tetragonal NaZnGe (P4/nmm) was studied in GGA-PBEsol, where its shear modulus (Hill average) equals 20.07 GPa, its Young's modulus (Hill average) equals 51.13 GPa, its elastic constant C11 equals 61.91 GPa, its elastic constant C12 equals 22.45 GPa, its elastic constant C13 equals 29.62 GPa and its elastic constant C33 equals 51.63 GPa.